We ran PET-OMat-S (machine-learned potential) on tetragonal ZnPd4Pt4 (I4/mmm) and found that its volume is 15 Å³ per atom.
When tetragonal AuRh2Y2 (P4/mbm) is calculated with MACE-MPA-0 (machine-learned potential), the volume is 21 Å³ per atom.
We ran PET-OMat-S (machine-learned potential) on Au8Ag3 (C2/m) and found that its volume is 18 Å³ per atom.
When zinc-blende cobalt mononitride is calculated with PET-OMat-S (machine-learned potential), the volume is 10 Å³ per atom.
When monoclinic UBaTe4 (C2/m) is calculated with MACE-MPA-0 (machine-learned potential), the volume is 35 Å³ per atom.
We ran MACE-MPA-0 (machine-learned potential) on orthorhombic NiInO3 (Pnma) and found that its volume is 11 Å³ per atom.
We ran DFT (PBEsol) on Sc4SbAs3O12 (R3m) and found that its volume is 14 Å³ per atom.
We ran r2SCAN meta-GGA on cubic OsLaRa2O6 (Fm-3m) (remark: not the ground state) and found that its volume is 16 Å³ per atom.